Within DFT-PBE, orthorhombic Li$_2$AgAlN$_2$ (space group Pmn2$_1$) (external pressure of 12 GPa) is found to have a largest Ag–ligand distance in the first coordination shell of 2.906 Å and a dilatation ΔV/V of -9.288 %.